Q: What does r²SCAN+rVV10 give for cubic K$_{3}$BiTe$_{3}$ in P2$_{1}$3?
A: The density is 4.34 g/cm^3, the energy relative to the most stable decomposition products is -13 meV/atom and the E$_{coh}$ per atom is 2.78 eV/atom.

Q: What does r²SCAN give for hexagonal Zr$_{18}$Ti$_{5}$Mo$_{3}$Co$_{2}$ in P$\bar{6}$m2 (remark: the magnetic order is undecided)?
A: The total magnetic moment per atom is 0.21 Bohr magnetons per atom.

Q: What does r²SCAN give for Pd2HfO6 in Pmn21?
A: The volume per atom is 11.2 Å³ per atom.

Q: What does r²SCAN give for triclinic Sr$_{3}$MoTe$_{5}$ in P$\bar{1}$?
A: The volume per atom is 34.5 Å³ per atom.

Q: What does derived from diffusion Monte Carlo on cohesion (with LDA's fixed nodes) and from the RPA on formation and cohesion (on r²SCAN's orbitals) give for tetragonal MgBeTe$_{2}$ in I$\bar{4}$2d?
A: The RPA underestimation of the cohesive energy is 0.19 eV/atom.

Task: estimate the r²SCAN+U result for orthorhombic BaGa$_{4}$O$_{7}$ in Pmn2$_{1}$ (nonmagnetic calculation).
Answer: density 5.13 g/cm^3

Q: What does r²SCAN+U give for monoclinic Fe$_{3}$AlF$_{12}$ in C2?
A: The maximum on-site magnetic moment is 4.11 Bohr magnetons, the saturation magnetization is 0.00 T and the energy of the lowest non-ferromagnetic order relative to the ferromagnetic state is -63 meV per magnetic atom.

Task: estimate the r²SCAN+rVV10 result for triclinic BiCu$_{3}$O$_{4}$ in P1.
Answer: maximum on-site magnetic moment 0.58 Bohr magnetons, saturation magnetization 0.00 T, absolute value of the spin polarization at E$_{F}$ 0.00 % and energy of the lowest non-ferromagnetic order relative to the ferromagnetic state -28 meV per magnetic atom

Task: estimate the r²SCAN result for SnSi3 in P-3 (remark: the magnetic order is undecided).
Answer: maximum on-site magnetic moment 0.10 Bohr magnetons, saturation magnetization 0.01 T and absolute value of the spin polarization at E$_{F}$ 28 %

Q: What does r²SCAN give for Sr3ThFe4Sn12 in Pm-3n?
A: The density is 7.44 g/cm^3, the energy relative to the most stable decomposition products is 195 meV/atom, the E$_{coh}$ per atom is 3.62 eV/atom and the D(E$_{F}$) is 0.50 per eV per atom.

Q: What does r²SCAN+DMFT at 600 K with a fixed double counting give for tetragonal SrCaFe$_{3}$RuSi$_{4}$ in P4/nmm (double counting: fixed, bands: r2scan, kelvin: 600)?
A: The DMFT magnetic-ion character of the band-edge states (lesser of the two edge values, 0 if there is no gap or a broad band defines it) is 0.00 %.

Q: What does PBEsol+DMFT at 600 K with a fixed double counting, paramagnetic give for TiNb3Te2Se4 in C2221 (double counting: fixed, kelvin: 600)?
A: The band gap of the paramagnetic state from DMFT is 0.0 eV, the DMFT mass enhancement is 2.80, the DMFT-calculated electronic heat capacity coefficient per f.u. is 108.6 mJ/(mol K²), the largest dynamically screened local magnetic moment along a single axis in the paramagnetic phase (DMFT) is 1.10 Bohr magnetons and the largest instantaneous local magnetic moment along one axis from DMFT is 1.73 Bohr magnetons.

Q: What does r²SCAN+rVV10 give for orthorhombic KFe$_{2}$S$_{3}$ in Cmcm?
A: The K$_{0}$ is 25 GPa.

Task: estimate the r²SCAN result for cubic Li$_{7}$VAl$_{7}$Si$_{8}$ in F$\bar{4}$3m.
Answer: volume per atom 17.8 Å³ per atom

Task: estimate the r²SCAN+rVV10 result for HfS2 in R-3m.
Answer: volume per atom 22.9 Å³ per atom

Q: What does r²SCAN+rVV10 give for tetragonal ZrSiSe$_{4}$ in I4$_{1}$/acd?
A: The formation energy is -0.84 eV/atom.